Q: What does MACE-MPA-0 (machine-learned potential) give for TiCrIrZn [F$\bar{4}$3m]?
A: The volume is 14.2 Å³/atom.

Task: estimate the HSE06 hybrid DFT result for the ScV$_2$Ga$_4$ (101) surface [I4/mmm] (12.0 Å slab) (remark: doubtful: it includes the strain energy of another functional's geometry).
Answer: surface energy 1.70 J/m2

Q: What does DFT-LDA give for a neutral Bi interstitial in Y6CuBi2 [P31m] (27-atom cell)?
A: The density of states within about 0.4 eV of the Fermi level is 1.198 states/eV per atom, the net spin moment of the cell is 0.000 μB and the largest spin moment on one atom is 0.000 μB.

Task: estimate the DFT (PBEsol) result for Se substituting for N (SeN) in indium mononitride [F$\bar{4}$3m] (1/16 substitution).
Answer: calculated gap between filled and empty levels 0.000 eV

Q: What does HSE03 give for the HfCu$_2$ (11$\bar{2}$0) surface [P6/mmm] (10.6 Å slab) (remark: doubtful: it includes the strain energy of another functional's geometry)?
A: The surface energy is 1.96 J/m2.

Task: estimate the DFT (PBEsol) result for a neutral Sc-on-Zn antisite defect (ScZn) in Sc$_3$CuZn$_3$Si$_2$ [P31m] (27-atom host supercell).
Answer: density of states within about 0.4 eV of the Fermi level 0.416 states/eV per atom

Q: What does PET-OMAD-S (machine-learned potential) give for the (010) surface of SrPb4Se5 [Immm] (12.2 Å film)?
A: The surface energy is 0.23 J/m2.

Q: What does r2SCAN meta-GGA give for AgGe$_2$As$_3$ [Cc]?
A: The shortest distance between two atoms is 2.395 Å.

Task: estimate the DFT (PBEsol) result for Ta$_2$Pt$_4$Ni$_3$ [C2/m].
Answer: bulk modulus 271 GPa

Q: What does DFT (PBEsol) give for the (100) surface of Pd3Se [Cmcm] (11.5 Å film)?
A: The surface energy is 1.55 J/m2.

Q: What does HSE06 hybrid DFT give for MgNiO$_3$ [R$\bar{3}$]?
A: The formation energy is -1.56 eV/atom.

Task: estimate the PET-OMat-S (machine-learned potential) result for a neutral interstitial C atom (C$_{\mathrm{i}}$) in NbW$_3$Al$_2$N$_6$ [P1] (36-atom supercell, elemental reference states).
Answer: formation energy 1.15 eV

Task: estimate the r2SCAN meta-GGA result for TaMo$_3$C$_2$N$_2$ [P$\bar{6}$m2].
Answer: lattice constant a 2.905 Å and lattice constant c 11.39 Å

Q: What does r2SCAN meta-GGA give for a neutral Ga-on-P antisite defect (GaP) (site 3 of 8) in Ga$_3$AlP$_4$ [P3m1] (48-atom host supercell)?
A: The calculated gap between filled and empty levels is 0.000 eV.

Task: estimate the DFT (PBEsol) result for BaCaF$_2$ [R$\bar{3}$m].
Answer: formation energy -2.90 eV/atom

Q: What does SevenNet-l3i5 (machine-learned potential) give for the LaBi$_3$ (100) surface [I4/mmm] (9.4 Å slab)?
A: The surface energy is 0.51 J/m2.

Q: What does DFT (PBEsol) give for the Ti$_4$MoC$_4$ (001) surface [I4/m] (4.3 Å slab)?
A: The density of states within about 0.2 eV of the Fermi level is 0.268 states/eV per atom.

Q: What does DFT (PBEsol) give for a neutral Y vacancy (VY) (8-fold site) in Y$_4$Rh$_3$Au [P4/mmm] (32-atom supercell, elemental reference states)?
A: The formation energy is 3.57 eV.

Q: What does PET-OMat-S (machine-learned potential) give for La$_4$CoPd$_3$Ge$_4$N$_4$ [I$\bar{4}$2m]?
A: The shear modulus (Hill average) is 51.46 GPa, the Young's modulus (Hill average) is 134.8 GPa, the highest zone-centre vibration of the computed cell is 591.6 cm⁻¹, the energy of mixing from LaPdGeN and LaCoGeN in the P4/nmm structure is 2.748 meV/atom, the Poisson's ratio (Hill average) is 0.310 and the longitudinal speed of sound in a polycrystal is 4.937 km/s.

Task: estimate the r2SCAN meta-GGA result for the Nb$_8$Au (101) surface [I4/mmm] (6.4 Å slab).
Answer: density of states within about 0.2 eV of the Fermi level 1.030 states/eV per atom

Q: What does r2SCAN meta-GGA give for the CoAl$_3$ (11$\bar{2}$0) surface [P$\bar{3}$m1] (8.4 Å slab)?
A: The density of states within about 0.2 eV of the Fermi level is 0.549 states/eV per atom, the spin polarisation near the Fermi level is -18.25 % and the largest spin moment on one atom is 1.322 μB.

Task: estimate the r²SCAN+D3(BJ)-ATM result for Pd substituting for Si in TaSi2 [P3212] (1 in 18).
Answer: density of states within about 0.4 eV of the Fermi level 0.284 states/eV per atom

Q: What does PET-MAD-S 1.6 (machine-learned potential) give for Ti$_3$Cu$_2$Al$_4$ [C2/m]?
A: The formation energy is -0.37 eV/atom.

Task: estimate the r2SCAN meta-GGA result for Sr$_3$ReO$_6$ [I4/m].
Answer: formation energy -2.65 eV/atom

Task: estimate the r²SCAN+rVV10 result for S substituting for Cl (SCl) (site 1 of 3) in Zr$_2$BrCl$_5$ [Amm2] (1/20 substitution).
Answer: calculated widest gap near the Fermi level 0.495 eV

Q: What does PET-OMAD-S (machine-learned potential) give for Mo substituting for W (MoW) in WRh$_3$ [P6$_3$/mmc] (1/6 substitution)?
A: The substitution energy is 0.13 eV.

Q: What does SG4 give for a (110)-oriented slab of Ir$_2$CoGe$_4$ (~10 Å thick, indexed on the ordered crystal's axes)?
A: The density of states within about 0.2 eV of the Fermi level is 0.623 states/eV per atom.

Q: What does rev-vdW-DF2 give for Ga substituting for Sb (GaSb) (site 2 of 3) in hexagonal Sb$_2$Te [P$\bar{3}$m1] (1/24 substitution)?
A: The density of states within about 0.4 eV of the Fermi level is 0.256 states/eV per atom.

Q: What does PET-OMAD-S+D3(BJ) (machine-learned potential) give for NbV3O10 [Pm]?
A: The bulk modulus is 57 GPa.

Q: What does rev-vdW-DF2 give for the MgPt$_2$Ga (10$\bar{1}$0) surface [P6$_3$/mmc] (11.0 Å slab) (remark: doubtful: it includes the strain energy of another functional's geometry)?
A: The surface energy is 1.70 J/m2.

Task: estimate the DFT (PBEsol) result for the Ge$_3$Si (001) surface [P2$_1$/m] (13.0-Å-thick slab passivated with hydrogen).
Answer: ionization potential 4.32 eV

Task: estimate the r2SCAN meta-GGA result for Au substituting for Pd in L12 Pd3Sn [Pm-3m] (1 in 24).
Answer: lattice constant a 4.009 Å, mean distance from the doped site to its 12 nearest neighbours 2.856 Å and change in volume per atom 0.489 %